Computed values

Task: estimate the DFT (r2SCAN) result for the substitutional Ag-F pair (both on Cu sites) in Cu (Fm$\bar{3}$m) (3.02 Å pair in a 108-site cell, parent sites 3.57 Å apart, 4 host atoms common to both first shells).
Answer: nearest F–Cu separation 2.21 Å and F off-site displacement 0.57 Å